DFT results

Crystal; Space group; Case; Theory; Result
α-SnO; P4/nmm; Ru on Sn's site; r2SCAN+rVV10; Bader charge of the Ru atom in charge state 0 1.01 e
molybdenite (moly disulfide); P63/mmc, #194; Ru_{Mo}; r2SCAN+rVV10; "Bader charge of the Ru atom in charge state +2 0.64 e; Bader charge of the Ru atom in charge state +1 0.64 e; Bader charge of the Ru atom in charge state 0 0.60 e; Bader charge of the Ru atom in charge state -1 0.62 e"
alpha-germanium(II) selenide; Pnma, #62; Ru_{Ge}; r2SCAN+rVV10; "Bader charge of the Ru atom in charge state 0 0.28 e; Bader charge of the Ru atom in charge state -1 0.16 e"
2H-WSe2; P63/mmc; Ru on W's site; r2SCAN+rVV10; "Bader charge of the Ru atom in charge state +2 0.35 e; Bader charge of the Ru atom in charge state +1 0.36 e; Bader charge of the Ru atom in charge state 0 0.33 e; Bader charge of the Ru atom in charge state -1 0.34 e"